formula & symmetry & case & theory & remark & result \\
\hline
Cu & Fm$\bar{3}$m & interstitial S diffusion, P_S$_{2}$ = 1 bar, hypothetical dilute solution with compound formation suppressed & PBEsol + harmonic transition-state theory on rescaled r2SCAN geometries and vibrations & not checked against measurements; the small cell strains the saddle, raising its energy & log10 of the permeability in atoms/(m s) (100 °C) -16.6; log10 of the permeability in atoms/(m s) (400 °C) -1.2; log10 of the permeability in atoms/(m s) (800 °C) 6.1 \\
NiSi & Pnma & interstitial Cl diffusion, Cl on the Si site with that atom kicked out in the ground state, along the fastest diffusion direction, [010], at 1 bar Cl$_{2}$, assuming a dilute solution and no compound formation & r2SCAN + harmonic transition-state theory & not checked against measurements; the small cell strains the interstitial, raising its energy; the small cell strains the saddle, raising its energy; one saddle of the network is mostly a move of host atoms, with an assumed prefactor; an unconverged hop may be higher; a lower path may have been missed; reaching this path from the most stable site may cost more & log10 of the permeability in atoms/(m s) (100 °C) -67.8; log10 of the permeability in atoms/(m s) (400 °C) -29.6; log10 of the permeability in atoms/(m s) (800 °C) -11.9 \\
AlNi & Pm$\bar{3}$m & interstitial B diffusion, p(B$_{2}$H$_{6}$) = p(H$_{2}$) = 1 bar, assuming a dilute solution and no compound formation & r2SCAN + harmonic transition-state theory & not checked against measurements; one hop wasn't confirmed by a DFT saddle, so a barrier may be higher; a lower path may have been missed & log10 of the permeability in atoms/(m s) (100 °C) -15.0; log10 of the permeability in atoms/(m s) (400 °C) 3.7; log10 of the permeability in atoms/(m s) (800 °C) 12.5 \\
TiSi & Pnma & interstitial C diffusion, ∥ [010] (fastest axis), P_CH$_{4}$ = P_H$_{2}$ = 1 bar, dilute behavior assumed, formation of compound phases excluded & RPBE + harmonic transition-state theory on rescaled r2SCAN geometries and vibrations & not checked against measurements; reaching this path from the most stable site may cost more & log10 of the permeability in atoms/(m s) (100 °C) -27.5; log10 of the permeability in atoms/(m s) (400 °C) -3.1; log10 of the permeability in atoms/(m s) (800 °C) 8.6 \\
AlTi & P4/mmm & interstitial S diffusion, fastest diffusion direction [001], 1 bar S$_{2}$, dilute limit assumed, compound formation neglected & r2SCAN+rVV10 + harmonic transition-state theory on rescaled r2SCAN geometries and vibrations & not checked against measurements; run without spin, though r2SCAN would give the crystal moments; beyond the dilute limit, so only a formal value & log10 of the permeability in atoms/(m s) (100 °C) -4.8 \\
AlRu & Pm$\bar{3}$m & interstitial F diffusion, p(HF) = p(H$_{2}$) = 1 bar, assuming a dilute solution and no compound formation & PBEsol + harmonic transition-state theory on rescaled r2SCAN geometries and vibrations & not checked against measurements; rough, as the barrier is comparable to kT & log10 of the permeability in atoms/(m s) (100 °C) -36.9; log10 of the permeability in atoms/(m s) (400 °C) -12.6; log10 of the permeability in atoms/(m s) (800 °C) -1.2 \\
W & Im$\bar{3}$m & interstitial S diffusion, p(H$_{2}$S) = p(H$_{2}$) = 1 bar, assuming a dilute solution and no compound formation & r2SCAN+rVV10 + harmonic transition-state theory on rescaled r2SCAN geometries and vibrations & not checked against measurements; the barrier differs much at the rougher settings that chose the path & log10 of the permeability in atoms/(m s) (100 °C) -67.4; log10 of the permeability in atoms/(m s) (400 °C) -28.8; log10 of the permeability in atoms/(m s) (800 °C) -10.8 \\
TiN & Fm$\bar{3}$m & interstitial F diffusion, P_F$_{2}$ = 1 bar, hypothetical dilute solution with compound formation suppressed & PBEsol + harmonic transition-state theory on rescaled r2SCAN geometries and vibrations & not checked against measurements & log10 of the permeability in atoms/(m s) (100 °C) -35.3; log10 of the permeability in atoms/(m s) (400 °C) -11.5; log10 of the permeability in atoms/(m s) (800 °C) -0.3 \\
Ni$_{2}$Si & Pnma & interstitial F diffusion, fastest diffusion direction [010], 1 bar F$_{2}$, dilute limit assumed, compound formation neglected & r2SCAN + harmonic transition-state theory & not checked against measurements & log10 of the permeability in atoms/(m s) (100 °C) -1.8; log10 of the permeability in atoms/(m s) (400 °C) 6.8; log10 of the permeability in atoms/(m s) (800 °C) 10.9 \\
Al$_{2}$Pt & Fm$\bar{3}$m & interstitial H diffusion, over-barrier hopping only, P_H$_{2}$ = 1 bar, extrapolated from the dilute limit, compound precipitation ignored & RPBE + harmonic transition-state theory on rescaled r2SCAN geometries and vibrations & not checked against measurements; the saddle has a very soft mode, so its vibrations are rough & log10 of the permeability in atoms/(m s) (100 °C) 6.3; log10 of the permeability in atoms/(m s) (400 °C) 12.3; log10 of the permeability in atoms/(m s) (800 °C) 15.2 \\
CuAl2 & I4/mcm & B migration by the interstitial mechanism, in the fastest direction, along [001], under 1 bar each of B2H6 and H2, as if the solution stayed dilute and no compound formed & PBEsol + harmonic transition-state theory on rescaled r2SCAN geometries and vibrations & not checked against measurements; beyond the dilute limit, so only a formal value & log10 of the permeability in atoms/(m s) (800 °C) 21.5 \\
Ru & P6$_{3}$/mmc & interstitial F diffusion, fastest diffusion direction [001], 1 bar F$_{2}$, dilute limit assumed, compound formation neglected & r2SCAN+rVV10 + harmonic transition-state theory on rescaled r2SCAN geometries and vibrations & not checked against measurements; reaching this path from the most stable site may cost more & log10 of the permeability in atoms/(m s) (100 °C) -32.6; log10 of the permeability in atoms/(m s) (400 °C) -10.2; log10 of the permeability in atoms/(m s) (800 °C) 0.2 \\
IrO$_{2}$ & P4$_{2}$/mnm & interstitial F diffusion, ∥ [001] (fastest axis), P_HF = P_H$_{2}$ = 1 bar, dilute behavior assumed, formation of compound phases excluded & r2SCAN + harmonic transition-state theory & not checked against measurements & log10 of the permeability in atoms/(m s) (100 °C) -49.9; log10 of the permeability in atoms/(m s) (400 °C) -19.6; log10 of the permeability in atoms/(m s) (800 °C) -5.5 \\
AlCo & Pm$\bar{3}$m & interstitial F diffusion, P_F$_{2}$ = 1 bar, hypothetical dilute solution with compound formation suppressed & r2SCAN+rVV10 + harmonic transition-state theory on rescaled r2SCAN geometries and vibrations & not checked against measurements; run without spin, though r2SCAN would give the crystal moments & log10 of the permeability in atoms/(m s) (100 °C) -3.9; log10 of the permeability in atoms/(m s) (400 °C) 6.0; log10 of the permeability in atoms/(m s) (800 °C) 10.7 \\
Pd & Fm$\bar{3}$m & interstitial C diffusion, p(CH$_{4}$) = p(H$_{2}$) = 1 bar, assuming a dilute solution and no compound formation & PBEsol + harmonic transition-state theory on rescaled r2SCAN geometries and vibrations & the same calculation in r2SCAN missed its lab check on diffusivities; run without spin, though r2SCAN would give the crystal moments; beyond the dilute limit, so only a formal value & log10 of the permeability in atoms/(m s) (800 °C) 15.8 \\
AlNi$_{3}$ & Pm$\bar{3}$m & interstitial Cl diffusion, P_Cl$_{2}$ = 1 bar, hypothetical dilute solution with compound formation suppressed & PBEsol + harmonic transition-state theory on rescaled r2SCAN geometries and vibrations & not checked against measurements; run without spin, though r2SCAN would give the crystal moments; the small cell strains the interstitial, raising its energy; the small cell strains the saddle, raising its energy & log10 of the permeability in atoms/(m s) (100 °C) -49.2; log10 of the permeability in atoms/(m s) (400 °C) -19.5; log10 of the permeability in atoms/(m s) (800 °C) -5.6 \\